First-principles data

Crystal	Space group	System	Method	Magnetic moment of Cr in the lowest-energy state [μ_B]
scandium trialuminide	Pm-3m, no. 221	Cr diffusing by the vacancy mechanism, Al-site substitutional–vacancy pair, vacancy also on the Al site	RPBE on r2SCAN geometries	3.19